compound	space group	functional	result
Sc₂Li₄P₃Cl	P-3m1	r²SCAN	shear modulus 33 GPa; Young's modulus 80 GPa
Al₂CuMg	Cmcm	r²SCAN	shear modulus 53 GPa; Young's modulus 132 GPa
K3BP2	P42/mnm	a fit to the RPA's screening (on r²SCAN's bands)	inverse range of the screening 1.10 Å⁻¹
CuMn2F6	Cmc21	r²SCAN+U	net moment 0.0 μB per atom